Calculated properties

Within PET-MAD-S 1.6 (machine-learned potential), indium gallium aluminum arsenide (InGa₃Al₄As₈) [C2, No. 5] is found to have an E_form of -0.51 eV atom⁻¹. the Zr-V-Ni compound Zr₂VNi₃ [R3̄m, No. 166] was studied in HSE06 hybrid DFT (remark: doubtful: it includes the strain energy of another functional's geometry), where its E_form equals -0.22 eV atom⁻¹.